Simulation summary

r²SCAN on HSE06 geometries predicts that a pair made of N at the O position and C at the Al position (NO–CAl) in corundum (Al2O3) (charge +1, spin 1/2, about C1 symmetry, nucleus: Al with 5 O at 1.76 to 2.06 Å and 1 N at 2.13 Å, 2.13 Å from the atom with the most spin) (remark: this charge is never the stable one; the isotropic part lacks core polarization) has an isotropic ²⁷Al hyperfine coupling a of -10.1 MHz and an axial ²⁷Al hyperfine coupling b (A∥ = a + 2b) of 0.50 MHz.
PBEsol on HSE06 geometries gives interstitial C in wurtzite AlN (P63mc) (charge 0, spin 1, about Cs symmetry, nucleus: Al with 4 N at 1.81 to 1.87 Å, 2.81 Å from the atom with the most spin) (remark: the ground state is unsure; the isotropic part lacks core polarization) an isotropic ²⁷Al hyperfine coupling a of 44.2 MHz and an axial ²⁷Al hyperfine coupling b (A∥ = a + 2b) of 3.89 MHz.